Compound & Case & Functional & Remark & Result \\
\hline
α-cristobalite SiO2(101) surface with a single-silanol density of 4.9 nm⁻² & reaction O-H* + MoOCl4 → O-MoCl4(OH)*, 1.63 nm² periodic slab model & rev-vdW-DF2//r2SCAN+rVV10 & r2SCAN+rVV10 missed its lab check on barriers; a higher saddle may lie on the way & activation barrier (from the adsorbed state) 0.59 eV; transition-state energy (relative to the separated reactants) -0.17 eV \\
Si(111), with one H on each top Si atom & etch step (*Si)SiF3 + HCl(g) → *SiH + SiClF3(g) (HCl breaking the last Si-Si back bond), 1.15 nm² cell & HSE06-D3(BJ)//r2SCAN+rVV10 with a ωB97M-V cluster correction & r2SCAN+rVV10 missed its lab check on barriers & activation barrier (from the adsorbed state) 1.93 eV; transition-state energy (relative to the separated reactants) 1.74 eV; reverse barrier (from the adsorbed products) 2.60 eV; overall barrier (largest rise from any state to a later one, desorption included) 1.93 eV \\